DFT results

amorphous InGaZnO4 cooled from the melt at 270 K/ps, Zn atom (neighbours O at 1.87, 1.98, 2.04 and 2.31 Å; nearest metal Zn at 2.77 Å; 2.53 Å from the defect) at interstitial H (charge +1; as a hydroxyl; nearest metals Ga at 2.3 Å, Zn at 2.5 Å, Zn at 2.6 Å, Ga at 2.6 Å and Zn at 2.8 Å) / r2SCAN (remark: such values missed their lab check; a learned potential made the glass; includes a lasting rearrangement of the glass) / ⁶⁷Zn quadrupolar coupling constant C_Q 32.0 MHz / EFG asymmetry parameter η 0.84
single Zn atom adsorbed on a free-standing 1H-MoS2 monolayer containing one substitutional Nb at one Mo site / rev-vdW-DF2 on r2SCAN+rVV10 geometries (remark: not checked against measurements) / cross-layer diffusion barrier starting at the landing site 5.25 eV
gaseous AlF3(NHMe2)⁺, doublet, in loosely held pieces, cation of: (dimethylamine)trifluoroaluminium / ωB97X-D3(BJ) / net atomic charge of aluminum in the Hirshfeld scheme 0.90 e / lowest Hirshfeld (stockholder) charge at any one fluorine centre -0.27 e / maximum Hirshfeld partial charge among the F atoms -0.25 e / integrated spin density on the Al atom (Hirshfeld partitioning) 0.00 / Hirshfeld N_α − N_β for each F atom 0.00
amorphous HfO2 bearing 6.7 OH groups per square nanometer, surface Hf atom (bonded to 6 O, and to O of the adsorbate; 3.2 Å below the adsorbate-free surface's top heavy atom; one of 3 alike) beside intact adsorbed Hf(OMe)4, surface coverage 0.84 nm⁻² / PBEsol ΔSCF on r2SCAN+rVV10 geometries (remark: its lab check passed, but had no case like this; one small patch, and a learned potential made the glass; its calibration, in a metal, may not carry over; less sure for a transition metal in a compound) / Hf 4f7/2 core-electron binding energy (CEBE) from the adsorbate-free substrate's vacuum level on a scale anchored to one measured line 20.38 eV
alpha-quartz silicon dioxide, Be(Si) defect, charge -1, spin 1/2, about C1 symmetry, nucleus: Si with 4 O at 1.61 to 1.63 Å, 3.51 Å from the atom with the most spin / DD-PBE0 on HSE06 geometries (remark: the isotropic part lacks core polarization) / ²⁹Si isotropic hyperfine coupling constant 17.1 MHz / axial spin-dipolar term b of the ²⁹Si A-tensor (A∥ = a_iso + 2b) -1.84 MHz
(0001) face of ruthenium with 25% of its hcp hollows filled by oxygen in a 2×2 superstructure, Si atom (bonded to 3 Cl and Si) of intact adsorbed Si2Cl6, surface coverage 0.99 nm⁻² / r2SCAN on r2SCAN+rVV10 geometries (remark: at best metastable, as a reacted form is lower) / Bader atomic charge q(Si) in the electronic ground state 1.90 e / net Bader charge of the core-ionized silicon atom, core-hole charge included 1.28 e / screening electrons gained by the adsorbate with the core hole (Bader count, which overstates charge transfer) 0.82
amorphous mixed oxide of indium, gallium and zinc in the atomic proportions 3:1:2, O atom (bonded to 2 In, 1 Ga and 1 Zn at 1.82 to 2.50 Å), defect-free quenched configuration #7 / HSE06 on r2SCAN geometries (remark: such values missed their lab check; a learned potential made the glass) / C_Q(¹⁷O) -3.24 MHz
cyclo[C(O)CH2CH2CHCHCH2CH2CH](ads) on Cu(111) / optB88-vdW//rev-vdW-DF2 (remark: the same calculation in rev-vdW-DF2 missed its lab check) / reaction energy to form it from the gases H2O, CH4 and H2 7.88 eV